According to PBEsol, Ti2FeTe4 (space group C2/m) (lattice fixed to that of FeCr2Te4) has an electronic DOS in a window of about ±0.2 eV centered on the Fermi energy of 0.716 states/eV per atom, a spin polarization P close to the Fermi level of -5.10 % and a largest on-site spin moment of 1.005 μ_B.
At the PBEsol+DMFT level, Ag2CuAlSe4 (space group I-4) (+3.6% uniaxial strain along [001]) shows a largest long-lived d-shell local moment in the paramagnetic state of 0.024 μ_B, a maximum short-time (τ = 0) d-shell moment of 0.401 μ_B and a QP mass enhancement of 1.004.
At the HSE06 level, PdIr (space group I41/amd) (lattice fixed to that of IrNi) shows a Debye temperature from elastic wave velocities of 481.1 K.
According to PBEsol, Cd2Ba2Sb2O (space group I4/mmm) has an electronic DOS in a window of about ±0.2 eV centered on the Fermi energy of 0.252 states/eV per atom.
According to r2SCAN, MoV2O8 (space group Cmm2) has an average electron effective mass of 1.01 m₀.
According to r2SCAN, Zn6Ca2SiGe (space group Amm2) has a ΔEf of -0.4 eV per atom.
At the PBEsol level, InCd2NaSe4 (space group I-42m) shows an elastic constant C13 of 36.40 GPa, an elastic constant C33 of 44.85 GPa, an elastic constant C44 of 15.68 GPa, a Poisson's ratio (Voigt–Reuss–Hill average) of 0.378, a longitudinal sound velocity vl (polycrystalline) of 3.380 km s⁻¹ and a transverse sound velocity vt of the polycrystalline aggregate of 1.497 km s⁻¹.
At the r2SCAN+rVV10 level, Co2ZrHfB6 (space group C2/m) shows an electronic DOS in a window of about ±0.4 eV centered on the Fermi energy of 0.217 states/eV per atom.